Computed values

* gas-phase dissociative ionization e⁻ + La(OEt)3 → La(OEt)2⁺ + OEt + 2 e⁻: r2SCAN-D4//ωB97X-D3(BJ) (remark: not checked against measurements; a structure keeps a stray imaginary mode) thermodynamic threshold (T = 0 K) 9.07 eV